Crystal & Space group & System & Functional & Remark & Result \\
\hline
Ag$_{2}$CdSiS$_{2}$Se$_{2}$ & Fmm2 & - & DFT (r2SCAN) & - & frequency of the lowest Γ-point optical mode (negative values denote imaginary frequencies) 30.79 cm⁻¹ \\
ScPt7 & Fm-3m & - & hybrid DFT (HSE06) & - & frequency of the lowest Γ-point optical mode (negative values denote imaginary frequencies) 84.38 cm⁻¹ \\
Sr$_{3}$Al$_{2}$As$_{3}$P & C2 & +2.4% axial strain in the [100] direction & PET-OMat-S (machine-learned potential) & - & frequency of the lowest Γ-point optical mode (negative values denote imaginary frequencies) 55.37 cm⁻¹ \\
HfTiAu$_{2}$ & P4mm & -0.75% equibiaxial strain in (001) & PET-MAD-S 1.6 (machine-learned potential) & - & frequency of the lowest Γ-point optical mode (negative values denote imaginary frequencies) 98.70 cm⁻¹ \\
Ni$_{2}$Ga$_{2}$Pb & P$\bar{3}$m1 & - & hybrid DFT (HSE06) & - & frequency of the lowest Γ-point optical mode (negative values denote imaginary frequencies) 80.57 cm⁻¹ \\
MgHgO$_{2}$ & Pmmn & - & MACE-MPA-0 (machine-learned potential) & - & frequency of the lowest Γ-point optical mode (negative values denote imaginary frequencies) 48.27 cm⁻¹ \\
WRu$_{3}$Co$_{2}$ & P$\bar{6}$m2 & - & HISS & doubtful & frequency of the lowest Γ-point optical mode (negative values denote imaginary frequencies) 52.46 cm⁻¹ \\
In2Al2N3As & Cm & on the lattice of In2Al2N3P & DFT-PBEsol & - & frequency of the lowest Γ-point optical mode (negative values denote imaginary frequencies) 75.34 cm⁻¹ \\
Tl$_{2}$VF$_{6}$ & Fm$\bar{3}$m & +1.6% axial strain in the [111] direction & DFT (r2SCAN) & doubtful: the cells may be in different spin or electronic states, so their differences needn't come from the stated change & frequency of the lowest Γ-point optical mode (negative values denote imaginary frequencies) -849.9 cm⁻¹ \\
Ta3NbW2C3 & P3m1 & - & DFT-PBEsol & - & frequency of the lowest Γ-point optical mode (negative values denote imaginary frequencies) 61.42 cm⁻¹; phonon contribution to the basal-plane electrical resistivity at 300 K 19.37 uOhm cm; ρ$_{c}$ (phonon-limited, 300 K) 21.32 uOhm cm; EPC constant λ 0.355; electron MFP at 300 K 7.585 nm \\
Cu$_{2}$Zn$_{3}$ & R$\bar{3}$m & - & DFT-PBEsol & - & frequency of the lowest Γ-point optical mode (negative values denote imaginary frequencies) 105.4 cm⁻¹ \\
LuScAsTe & R3m & - & hybrid DFT (HSE06) & - & frequency of the lowest Γ-point optical mode (negative values denote imaginary frequencies) 106.7 cm⁻¹ \\